{"compound": "Fe₄Co₃ intermetallic", "system": "(001) film, approx. thickness: 10 Å, orientation: {100} (parent cubic basis)", "method": "PBEsol+SOC", "density of states within about 0.2 eV of the Fermi level [states/eV per atom]": 1.131, "largest spin moment on one atom [μB]": 2.918, "largest orbital moment on one atom, in size [μB]": 0.105}
{"compound": "tetragonal Zr₄CoGa intermetallic", "space_group": "P4/mcc, #124", "system": "(110) surface, 9.2 Å thick film", "method": "HSE06", "density of states within about 0.2 eV of the Fermi level [states/eV per atom]": 0.820}
{"compound": "tetragonal AgCuAl₃ intermetallic", "space_group": "I4mm, #107", "method": "mBEEF", "density of states within about 0.2 eV of the Fermi level [states/eV per atom]": 0.323}
{"compound": "tetragonal barium palladium germanide (BaPdGe₃)", "space_group": "I4mm, #107", "method": "TM", "density of states within about 0.2 eV of the Fermi level [states/eV per atom]": 0.381}
{"compound": "CaRh2Ge2", "space_group": "I4/mmm", "method": "r2SCAN", "density of states within about 0.2 eV of the Fermi level [states/eV per atom]": 0.292}
{"compound": "Sr4Mg3", "space_group": "I4/mmm", "system": "(110) surface, 8.6 Å film", "method": "PBEsol", "density of states within about 0.2 eV of the Fermi level [states/eV per atom]": 0.907}
{"compound": "LaPd5Ag2", "space_group": "I4/mmm", "method": "AM05", "density of states within about 0.2 eV of the Fermi level [states/eV per atom]": 0.268}
{"compound": "Ag2AuIn", "space_group": "P3m1", "system": "(11-20) surface, 9.0 Å film", "method": "PBEsol", "remark": "doubtful", "density of states within about 0.2 eV of the Fermi level [states/eV per atom]": 0.313}
{"compound": "CaPd4In2", "system": "(100) film, about 12 Å thick (on the ordered crystal's own axes), with Mg for the outermost Ca", "method": "HSE06", "density of states within about 0.2 eV of the Fermi level [states/eV per atom]": 0.316}
{"compound": "trigonal Rh₃NiGa₂ intermetallic", "space_group": "P-3m1, #164", "system": "(11-20) surface, 6.3 Å thick film", "method": "r2SCAN+rVV10", "remark": "doubtful", "density of states within about 0.2 eV of the Fermi level [states/eV per atom]": 0.448}
{"compound": "tetragonal Ta₃VW₂ intermetallic", "space_group": "P4/mmm, #123", "system": "(110) surface, 4.5 Å thick film", "method": "r2SCAN", "density of states within about 0.2 eV of the Fermi level [states/eV per atom]": 1.213}
{"compound": "Ca5Zn4Ga", "space_group": "P4/mmm", "system": "(101) surface, 14.2 Å film", "method": "r2SCAN+SOC", "density of states within about 0.2 eV of the Fermi level [states/eV per atom]": 0.632}
{"compound": "cubic IrSn₂ intermetallic", "space_group": "Fm-3m, #225", "system": "(311) surface, 9.6 Å thick film", "method": "PBEsol", "density of states within about 0.2 eV of the Fermi level [states/eV per atom]": 0.614}
{"compound": "tetragonal CaRhPtGa₂ intermetallic", "space_group": "P4/nmm, #129", "system": "(100) surface, 4.2 Å thick film", "method": "HSE06", "remark": "doubtful", "density of states within about 0.2 eV of the Fermi level [states/eV per atom]": 0.353}
{"compound": "tetragonal Ti₄MoIr₃ intermetallic", "space_group": "I4/mmm, #139", "system": "(100) surface, 4.4 Å thick film", "method": "PBEsol", "density of states within about 0.2 eV of the Fermi level [states/eV per atom]": 0.757}
{"compound": "trigonal palladium cobalt nickel germanide (PdCo₂NiGe₂)", "space_group": "P3m1, #156", "system": "(11-20) surface, 4.0 Å thick film", "method": "HSE06", "density of states within about 0.2 eV of the Fermi level [states/eV per atom]": 0.238, "spin polarisation near the Fermi level [%]": 11.24, "largest spin moment on one atom [μB]": 2.005}
{"compound": "tetragonal MnNi₂Al₃ intermetallic", "space_group": "P4/mmm, #123", "system": "(110) surface, 4.0 Å thick film", "method": "HSE12", "density of states within about 0.2 eV of the Fermi level [states/eV per atom]": 0.376, "spin polarisation near the Fermi level [%]": -19.50, "largest spin moment on one atom [μB]": 4.078}
{"compound": "tetragonal Mg₃Pd₂In intermetallic", "space_group": "P4/mmm, #123", "system": "(110) surface, 4.4 Å thick film", "method": "HSE06", "density of states within about 0.2 eV of the Fermi level [states/eV per atom]": 0.538}
{"compound": "rhombohedral Ag₄Al₃ intermetallic", "space_group": "R-3m, #166", "method": "r2SCAN+rVV10", "density of states within about 0.2 eV of the Fermi level [states/eV per atom]": 0.242}
{"compound": "(10-10) hexagonal Ru₃Sc₃Ge₂Si surface", "space_group": "P-62m, #189", "system": "12.0 Å thick film", "method": "WC", "density of states within about 0.2 eV of the Fermi level [states/eV per atom]": 0.526}
{"compound": "HfCoGe2", "space_group": "P4/nmm", "system": "(100) surface, 11.3 Å film", "method": "r2SCAN", "density of states within about 0.2 eV of the Fermi level [states/eV per atom]": 0.480}
{"compound": "rhombohedral TiCu₂Al₄ intermetallic", "space_group": "R3m, #160", "system": "(11-20) surface, 4.2 Å thick film", "method": "r2SCAN+rVV10", "density of states within about 0.2 eV of the Fermi level [states/eV per atom]": 0.629}
{"compound": "rhombohedral calcium copper silicide (CaCu₂Si)", "space_group": "R-3m, #166", "method": "MS0", "density of states within about 0.2 eV of the Fermi level [states/eV per atom]": 0.328, "mean Fermi velocity [10⁵ m/s]": 7.137}
{"compound": "cubic Mg₂NiAg intermetallic", "space_group": "Fm-3m, #225", "system": "(110) surface, 4.5 Å thick film", "method": "HLE17", "density of states within about 0.2 eV of the Fermi level [states/eV per atom]": 0.494}
{"compound": "Hf₂Pd₂Au intermetallic", "system": "(001) film, ≈10-Å-thick layer with the outermost Au substituted by Ag, indices in the ordered crystal's lattice basis", "method": "r2SCAN", "density of states within about 0.2 eV of the Fermi level [states/eV per atom]": 0.728}
{"compound": "Sr2Au3Ag", "space_group": "Cm", "method": "r2SCAN+SOC", "density of states within about 0.2 eV of the Fermi level [states/eV per atom]": 0.304}
{"compound": "rhombohedral Y₄C₂Te", "space_group": "R-3m, #166", "method": "r2SCAN+SOC", "density of states within about 0.2 eV of the Fermi level [states/eV per atom]": 0.471}
{"compound": "TaNb2Mn3", "space_group": "P4/mmm", "system": "(110) surface, 8.6 Å film", "method": "AM05", "density of states within about 0.2 eV of the Fermi level [states/eV per atom]": 0.830, "spin polarisation near the Fermi level [%]": -28.40, "largest spin moment on one atom [μB]": 2.062}
{"compound": "Zr₅Ga₃ intermetallic", "system": "(101) film, approx. thickness 7 Å, In instead of the outermost Ga", "method": "N12", "density of states within about 0.2 eV of the Fermi level [states/eV per atom]": 1.226}
{"compound": "tetragonal RhPt₅Pd₄ intermetallic", "space_group": "P4/mmm, #123", "system": "(110) surface, 7.8 Å thick film", "method": "N12", "density of states within about 0.2 eV of the Fermi level [states/eV per atom]": 1.840}
{"compound": "(11-20) rhombohedral ordered SrMg₀.₅Zn₀.₅ surface", "space_group": "R3m, #160", "system": "4.7 Å thick film", "method": "r2SCAN+SOC", "density of states within about 0.2 eV of the Fermi level [states/eV per atom]": 1.014}
{"compound": "Ta3WMo", "space_group": "C2/m", "system": "(110) surface, 8.6 Å film", "method": "r2SCAN+SOC", "density of states within about 0.2 eV of the Fermi level [states/eV per atom]": 0.826}